vacancy-compensated Gd-doped Pca2₁ HfO2, Gd on 12.5% of cation sites and vacancies on 3.12% of O sites, (001) film at -2% biaxial strain, one quasi-random Hf28Gd4O62 cell by r2SCAN+rVV10 (remark: not checked against measurements) → ⟨ε^S⟩, static relative permittivity 20.8, static dielectric constant perpendicular to the film plane at constant strain 23.3, average ion-clamped dielectric constant ε∞ 4.64, εaa(0) at fixed strain, a being the long axis 18.5, εb at fixed strain (static) 20.7, static dielectric constant along the polar c axis at fixed strain 23.3
monoclinic HfO2, space group P21/c, with Al on 6.25% and Nb on 6.25% of cation sites, clamped to the polar phase's (001) plane at -2% biaxial strain, in its own lowest orientation, one quasi-random Hf28Al2Nb2O64 cell by DFT-LDA (remark: not checked against measurements) → ⟨ε^S⟩, static relative permittivity 17.7, clamped out-of-plane static dielectric constant with the long axis normal to the film and the 2-fold axis in-plane 15.0, average ion-clamped dielectric constant ε∞ 5.09, lowest principal static κ at fixed strain 14.7, intermediate principal component of the static permittivity tensor (clamped) 18.9, highest principal component of the static clamped-strain permittivity 19.5
rutile-type TiO2 with 1 substitutional Mg on the Ti sublattice and 1 vacancy on the O sublattice per 12-formula-unit cell, lowest arrangement found, stress-free, space group Pm, the ideal rutile cell's axes a ≤ b, single domain at 0 K and fixed strain by DFT (PBEsol) (remark: the same calculation in r2SCAN+rVV10 missed its lab check; a very soft mode makes the permittivity uncertain along one axis; the cell is polar, so this may be a frozen ferroelectric's response; undoped rutile TiO2 comes out much too soft) → isotropic average of the static dielectric tensor 183, static dielectric constant along a 118, zero-frequency dielectric constant for E ∥ b 118, static dielectric constant along c 313
vacancy-compensated Y-doped Pca2₁ ZrO2, Y on 6.25% of cation sites and vacancies on 1.56% of O sites, (001) film at -3% biaxial strain, one quasi-random Zr30Y2O63 cell by DFT (PBEsol) (remark: not checked against measurements) → ⟨ε^S⟩, static relative permittivity 25.0, static dielectric constant perpendicular to the film plane at constant strain 29.5, average ion-clamped dielectric constant ε∞ 5.44, εaa(0) at fixed strain, a being the long axis 20.4, εb at fixed strain (static) 24.9, static dielectric constant along the polar c axis at fixed strain 29.5
tetragonal (P42/nmc) Hf0.5Zr0.5O2 with Zn on 3.12% of the cation sites and compensating vacancies on 1.56% of the O sites, clamped to the polar phase's (111) plane at -2% biaxial strain, in its own lowest orientation, one quasi-random Zr16Hf15ZnO63 cell by r2SCAN meta-GGA (remark: the same calculation in r2SCAN+rVV10 missed its lab check; the tetragonal cell is distorted, and is tetragonal only on average) → ⟨ε^S⟩, static relative permittivity 29.8, clamped static out-of-plane κ for a fourfold axis about 55° to the film normal 28.3, lowest principal static κ at fixed strain 17.6, intermediate principal component of the static permittivity tensor (clamped) 33.0, highest principal component of the static clamped-strain permittivity 38.9
Sc,Cl-codoped t-ZrO2 (P42/nmc) with 3.12% Sc on the cation sublattice and 1.56% Cl on the anion sublattice, stress-free, one quasi-random Zr31ScO63Cl cell by HSE06 hybrid DFT (remark: the same calculation in r2SCAN+rVV10 missed its lab check; the tetragonal cell is distorted, and is tetragonal only on average; functionals disagree widely) → ⟨ε^S⟩, static relative permittivity 27.8, lowest principal static κ at fixed strain 17.6, intermediate principal component of the static permittivity tensor (clamped) 32.1, highest principal component of the static clamped-strain permittivity 33.8
perovskite-phase SrTiO3 with Zr occupying 5 of the Ti sites in 8 formula units, one quasi-random cell, stress-free, space group P1, pseudocubic axes a ≤ b ≤ c, single domain at 0 K and fixed strain by DFT (PBEsol) (remark: the same calculation in r2SCAN+rVV10 missed its lab check; the cell is polar, so this may be a frozen ferroelectric's response; omits the quantum motion that keeps real SrTiO3 non-polar) → isotropic average of the static dielectric tensor 60.8, static dielectric constant along a 52.7, zero-frequency dielectric constant for E ∥ b 74.4, static dielectric constant along c 55.4
tetragonal (P42/nmc) ZrO2 with Y on 12.5% of the cation sites and compensating vacancies on 3.12% of the O sites, with the dopants filling adjacent cation planes in turn, normal to the polar phase's a axis, stress-free, Zr28Y4O62 cell by r2SCAN+rVV10 (remark: this method missed its lab check; the tetragonal cell is distorted, and is tetragonal only on average) → ⟨ε^S⟩, static relative permittivity 38.6, lowest principal static κ at fixed strain 24.3, intermediate principal component of the static permittivity tensor (clamped) 37.3, highest principal component of the static clamped-strain permittivity 54.2
monoclinic Hf0.5Zr0.5O2, space group P21/c, with Ga on 12.5% and Ta on 12.5% of cation sites, stress-free, one quasi-random Hf12Zr12Ga4Ta4O64 cell by r2SCAN meta-GGA → ⟨ε^S⟩, static relative permittivity 20.2, lowest principal static κ at fixed strain 17.0, intermediate principal component of the static permittivity tensor (clamped) 20.8, highest principal component of the static clamped-strain permittivity 22.8
HfO2 in the tetragonal P42/nmc phase, clamped to the polar phase's (111) plane at -1% biaxial strain, in its own lowest orientation by r2SCAN+rVV10 (remark: this method missed its lab check; functionals disagree widely) → ⟨ε^S⟩, static relative permittivity 152.1, clamped static out-of-plane κ for a fourfold axis about 55° to the film normal 274.0, lowest principal static κ at fixed strain 16.7, intermediate principal component of the static permittivity tensor (clamped) 56.3, highest principal component of the static clamped-strain permittivity 383.3
ZrO2 in the monoclinic P21/c phase, clamped to the polar phase's (001) plane at -2% biaxial strain, in its own lowest orientation by r2SCAN+rVV10 (remark: not checked against measurements) → ⟨ε^S⟩, static relative permittivity 18.8, clamped out-of-plane static dielectric constant with the long axis normal to the film and the 2-fold axis in-plane 16.0, average ion-clamped dielectric constant ε∞ 4.92, lowest principal static κ at fixed strain 15.7, intermediate principal component of the static permittivity tensor (clamped) 19.8, highest principal component of the static clamped-strain permittivity 20.9
tetragonal P42/nmc Hf0.5Zr0.5O2 with Si substituting 6.25% of the cations, clamped to the polar phase's (111) plane at -3% biaxial strain, in its own lowest orientation, one quasi-random Hf15Zr15Si2O64 cell by DFT (PBEsol) (remark: the same calculation in r2SCAN+rVV10 missed its lab check; the tetragonal cell is distorted, and is tetragonal only on average) → ⟨ε^S⟩, static relative permittivity 24.4, clamped static out-of-plane κ for a fourfold axis about 55° to the film normal 21.9, lowest principal static κ at fixed strain 19.3, intermediate principal component of the static permittivity tensor (clamped) 22.3, highest principal component of the static clamped-strain permittivity 31.4
superlattice of alternating rutile TiO2 and GeO2 layers in the (001) orientation, 7 and 1 cation planes in turn, stress-free, space group C2/m, the ideal rutile cell's axes a ≤ b, single domain at 0 K and fixed strain by DFT (PBEsol) (remark: the same calculation in r2SCAN+rVV10 missed its lab check; undoped rutile TiO2 comes out much too soft) → isotropic average of the static dielectric tensor 191, cross-plane static dielectric constant κ 215, static dielectric constant along a 179, zero-frequency dielectric constant for E ∥ b 179, static dielectric constant along c 215
rutile-type TiO2 with 1 substitutional Mg on the Ti sublattice and 1 vacancy on the O sublattice per 8-formula-unit cell, lowest arrangement found, (110) film at +2% biaxial strain, space group P1, the ideal rutile cell's axes a ≤ b, single domain at 0 K and fixed strain by r2SCAN+rVV10 with PBEsol's Born charges and ε∞ (remark: this method missed its lab check; for one orientation of the dopants; the cell is polar, so this may be a frozen ferroelectric's response; undoped rutile TiO2 comes out much too soft) → isotropic average of the static dielectric tensor 108, total (electronic + ionic) out-of-plane dielectric constant 49.3, static dielectric constant along a 52.5, zero-frequency dielectric constant for E ∥ b 59.5, static dielectric constant along c 211
polar Pca2₁ phase of HfO2 with 6.25 cat.% Ca and 6.25 cat.% Mo, stress-free, one quasi-random Hf28Ca2Mo2O64 cell by DFT-LDA → ⟨ε^S⟩, static relative permittivity 23.2, εaa(0) at fixed strain, a being the long axis 20.8, εb at fixed strain (static) 25.6, static dielectric constant along the polar c axis at fixed strain 23.3
Hf- and O-deficient SrHfO3 perovskite (1 V_Hf and 2 V_O in 8 formula units), lowest arrangement found, stress-free, space group P1, pseudocubic axes a ≤ b ≤ c, single domain at 0 K and fixed strain by r2SCAN+rVV10 with PBEsol's Born charges and ε∞ (remark: this method missed its lab check) → isotropic average of the static dielectric tensor 22.4, static dielectric constant along a 21.6, zero-frequency dielectric constant for E ∥ b 24.5, static dielectric constant along c 21.2
monoclinic P21/c Hf0.5Zr0.5O2 with 3.12% cation-site Ca doping and 1.56% of O sites vacant for charge compensation, clamped to the polar phase's (001) plane at +1% biaxial strain, in its own lowest orientation, one quasi-random Zr16Hf15CaO63 cell by DFT (PBEsol) (remark: not checked against measurements) → ⟨ε^S⟩, static relative permittivity 20.0, clamped out-of-plane static dielectric constant with the long axis normal to the film and the 2-fold axis in-plane 16.6, average ion-clamped dielectric constant ε∞ 5.08, lowest principal static κ at fixed strain 16.3, intermediate principal component of the static permittivity tensor (clamped) 21.7, highest principal component of the static clamped-strain permittivity 21.9
MgO:Be (rock salt, 2 Be_Mg in 16 f.u.), one quasi-random cell, (111) film at 0% biaxial strain, space group Cm, pseudocubic axes a ≤ b ≤ c, single domain at 0 K and fixed strain by DFT-LDA (remark: the same calculation in r2SCAN+rVV10 missed its lab check; r2SCAN+rVV10 misses the rise in permittivity seen in real (Be,Mg)O films) → isotropic average of the static dielectric tensor 9.85, total (electronic + ionic) out-of-plane dielectric constant 9.58, static dielectric constant along a 9.59, zero-frequency dielectric constant for E ∥ b 9.60, static dielectric constant along c 10.4
polar orthorhombic (Pca21) Hf0.5Zr0.5O2 with Ce on 3.12% of the cation sites, stress-free, one quasi-random Zr16Hf15CeO64 cell by DFT-LDA → ⟨ε^S⟩, static relative permittivity 23.5, εaa(0) at fixed strain, a being the long axis 20.7, εb at fixed strain (static) 25.7, static dielectric constant along the polar c axis at fixed strain 24.1
vacancy-compensated Ga-doped Pca2₁ ZrO2, Ga on 6.25% of cation sites and vacancies on 1.56% of O sites, (001) film at -1% biaxial strain, one quasi-random Zr30Ga2O63 cell by r2SCAN meta-GGA (remark: not checked against measurements) → ⟨ε^S⟩, static relative permittivity 28.0, static dielectric constant perpendicular to the film plane at constant strain 35.7, average ion-clamped dielectric constant ε∞ 4.97, εaa(0) at fixed strain, a being the long axis 21.2, εb at fixed strain (static) 27.1, static dielectric constant along the polar c axis at fixed strain 35.7
PbTiO3 perovskite, (001) film at -2% biaxial strain, space group P4mm, pseudocubic axes a ≤ b, single domain at 0 K and fixed strain by r2SCAN+rVV10 with PBEsol's Born charges and ε∞ (remark: this method missed its lab check; the cell is polar, so this may be a frozen ferroelectric's response) → isotropic average of the static dielectric tensor 102, total (electronic + ionic) out-of-plane dielectric constant 26.4, static dielectric constant along a 141, zero-frequency dielectric constant for E ∥ b 141, static dielectric constant along c 26.4
La,Sc-codoped m-HfO2 (P21/c), 6.25% La and 6.25% Sc per cation site, compensating V_O on 3.12% of O sites, stress-free, one quasi-random Hf28La2Sc2O62 cell by DFT-LDA → ⟨ε^S⟩, static relative permittivity 18.1, lowest principal static κ at fixed strain 15.7, intermediate principal component of the static permittivity tensor (clamped) 18.4, highest principal component of the static clamped-strain permittivity 20.2
t-Hf0.5Zr0.5O2:Mg (P42/nmc) with 3.12% Mg on the cation sublattice and 1.56% charge-compensating V_O on the O sublattice, clamped to the polar phase's (111) plane at -3% biaxial strain, in its own lowest orientation, one quasi-random Zr16Hf15MgO63 cell by DFT (PBEsol) (remark: the same calculation in r2SCAN+rVV10 missed its lab check; the tetragonal cell is distorted, and is tetragonal only on average) → ⟨ε^S⟩, static relative permittivity 23.1, clamped static out-of-plane κ for a fourfold axis about 55° to the film normal 20.3, lowest principal static κ at fixed strain 17.4, intermediate principal component of the static permittivity tensor (clamped) 23.2, highest principal component of the static clamped-strain permittivity 28.6
monoclinic (P21/c) HfO2 with Gd on 6.25% of the cation sites and compensating vacancies on 1.56% of the O sites, clamped to the polar phase's (001) plane at +2% biaxial strain, in its own lowest orientation, one quasi-random Hf30Gd2O63 cell by r2SCAN meta-GGA (remark: not checked against measurements) → ⟨ε^S⟩, static relative permittivity 17.6, low-frequency clamped dielectric constant normal to the film, long and twofold axes in-plane 19.7, average ion-clamped dielectric constant ε∞ 4.48, lowest principal static κ at fixed strain 15.1, intermediate principal component of the static permittivity tensor (clamped) 17.8, highest principal component of the static clamped-strain permittivity 19.8
rutile polymorph of TiO2, (110) film strained 25% of the way to the lattice of IrO2, space group Cmm2, the ideal rutile cell's axes a ≤ b, single domain at 0 K and fixed strain by DFT (PBEsol) (remark: the same calculation in r2SCAN+rVV10 missed its lab check; functionals disagree on whether it's polar; the cell is polar, so this may be a frozen ferroelectric's response; undoped rutile TiO2 comes out much too soft) → isotropic average of the static dielectric tensor 242, total (electronic + ionic) out-of-plane dielectric constant 250, static dielectric constant along a 232, zero-frequency dielectric constant for E ∥ b 232, static dielectric constant along c 263
a (110) superlattice of perovskite SrTiO3 and BaTiO3, 2 and 2 cation planes in turn, stress-free, space group Pc, pseudocubic axes a ≤ b, single domain at 0 K and fixed strain by r2SCAN+rVV10 with PBEsol's Born charges and ε∞ (remark: this method missed its lab check; the cell is polar, so this may be a frozen ferroelectric's response; omits the quantum motion that keeps real SrTiO3 non-polar) → isotropic average of the static dielectric tensor 110, cross-plane static dielectric constant κ 101, static dielectric constant along a 86.1, zero-frequency dielectric constant for E ∥ b 86.1, static dielectric constant along c 158
polar Pca2₁ phase of ZrO2 with 12.5 cat.% In and 12.5 cat.% Ta, stress-free, one quasi-random Zr24In4Ta4O64 cell by DFT (PBEsol) → ⟨ε^S⟩, static relative permittivity 26.7, εaa(0) at fixed strain, a being the long axis 23.0, εb at fixed strain (static) 29.3, static dielectric constant along the polar c axis at fixed strain 27.7
orthorhombic Pca2_1 HfO2:Zr with Zr on 75% of cation sites and the dopants put into adjacent cation planes in turn, the planes normal to the polar phase's c axis, stress-free, Zr24Hf8O64 cell by r2SCAN+rVV10 → ⟨ε^S⟩, static relative permittivity 23.9, εaa(0) at fixed strain, a being the long axis 20.7, εb at fixed strain (static) 25.9, static dielectric constant along the polar c axis at fixed strain 25.1
polar orthorhombic (Pca21) Hf0.5Zr0.5O2 with Ba on 3.12% of the cation sites and compensating vacancies on 1.56% of the O sites, (001) film at +3% biaxial strain, one quasi-random Zr16Hf15BaO63 cell by r2SCAN+rVV10 (remark: not checked against measurements) → ⟨ε^S⟩, static relative permittivity 28.4, static dielectric constant perpendicular to the film plane at constant strain 30.3, average ion-clamped dielectric constant ε∞ 4.83, εaa(0) at fixed strain, a being the long axis 22.0, εb at fixed strain (static) 32.9, static dielectric constant along the polar c axis at fixed strain 30.3
tetragonal P42/nmc HfO2 with Ti substituting 12.5% of the cations, clamped to the polar phase's (001) plane at +2% biaxial strain, in its own lowest orientation, one quasi-random Hf28Ti4O64 cell by r2SCAN meta-GGA (remark: the same calculation in r2SCAN+rVV10 missed its lab check; the tetragonal cell is distorted, and is tetragonal only on average) → ⟨ε^S⟩, static relative permittivity 29.3, clamped out-of-plane static dielectric constant with the c axis lying in the film plane 32.3, lowest principal static κ at fixed strain 17.9, intermediate principal component of the static permittivity tensor (clamped) 29.9, highest principal component of the static clamped-strain permittivity 40.1
Ca-doped polar orthorhombic (Pca2_1) ZrO2 with Ca on 3.12% of cation sites, compensating vacancies on 1.56% and uncompensated vacancies on 3.12% of the O sites, stress-free, one quasi-random Zr31CaO61 cell by r2SCAN+rVV10 (remark: not checked against measurements) → ⟨ε^S⟩, static relative permittivity 26.0, average ion-clamped dielectric constant ε∞ 5.41, εaa(0) at fixed strain, a being the long axis 21.6, εb at fixed strain (static) 26.4, static dielectric constant along the polar c axis at fixed strain 30.0
anatase-phase TiO2 with 2 Ti replaced by Y and 2 O replaced by Cl in a cell of 8 formula units, lowest arrangement found, stress-free, space group P-1, the ideal anatase cell's axes a ≤ b, single domain at 0 K and fixed strain by DFT-LDA (remark: the same calculation in r2SCAN+rVV10 missed its lab check; functionals give different forms of the anatase cell) → isotropic average of the static dielectric tensor 29.2, static dielectric constant along a 28.1, zero-frequency dielectric constant for E ∥ b 41.3, static dielectric constant along c 18.2